{"compound": "Ag2F14ZnZr2", "space_group": "No. 12", "method": "HSE06 hybrid DFT", "ε_inf": 2.62, "RI": 1.62, "optical birefringence": 0.218, "R (below Eg)": 0.056, "optical polarizability [Å³ per formula unit]": 23.0}
{"compound": "MoO12P4", "space_group": "No. 2", "method": "r2SCAN+U and HSE06", "ε_inf": 2.85, "ionic permittivity": 3.94, "RI": 1.69, "optical birefringence": 0.094, "R (below Eg)": 0.065, "optical polarizability [Å³ per formula unit]": 20.1}
{"compound": "Ba3Ca2O12SrW2", "space_group": "No. 1", "method": "r2SCAN meta-GGA", "ε_inf": 4.13, "ionic permittivity": 21.1, "RI": 2.03, "optical birefringence": 0.008, "R (below Eg)": 0.116, "optical polarizability [Å³ per formula unit]": 35.6}
{"compound": "AgBiSe3Sr", "space_group": "No. 11", "method": "r2SCAN and r2SCAN+rVV10", "ε_inf": 8.84, "ionic permittivity": 23.3, "RI": 2.97, "optical birefringence": 0.386, "R (below Eg)": 0.247, "optical polarizability [Å³ per formula unit]": 27.9}
{"compound": "protactinium pentachloride", "space_group": "No. 15", "method": "HSE06 hybrid DFT", "ε_inf": 3.22, "RI": 1.80, "optical birefringence": 0.129, "R (below Eg)": 0.081, "optical polarizability [Å³ per formula unit]": 18.2}
{"compound": "Al2O7Rb2Sb2", "space_group": "No. 164", "method": "HSE06 hybrid DFT", "ε_inf": 2.91, "RI": 1.71, "optical birefringence": 0.093, "R (below Eg)": 0.068, "optical polarizability [Å³ per formula unit]": 21.8}
{"compound": "SmBi2O4Cl", "space_group": "P4/mmm", "method": "r2SCAN meta-GGA", "ε_inf": 5.14, "ionic permittivity": 22.2, "RI": 2.27, "optical birefringence": 0.159, "R (below Eg)": 0.150, "optical polarizability [Å³ per formula unit]": 19.0}
{"compound": "F5GaSn", "space_group": "No. 15", "method": "HSE06 hybrid DFT", "ε_inf": 2.69, "RI": 1.64, "optical birefringence": 0.092, "R (below Eg)": 0.059, "optical polarizability [Å³ per formula unit]": 8.42}